formula & case & functional & remark & oxygen-17 quadrupolar coupling C_Q [MHz] \\
\hline
low-density amorphous InGaZnO4 (4.75 g/cm³) & O atom (bonded to 2 In and 1 Ga at 1.89 to 2.04 Å), non-defective cell, melt-quench realization 8 & r2SCAN with semicore states & such values missed their lab check; a learned potential made the glass & 4.62 \\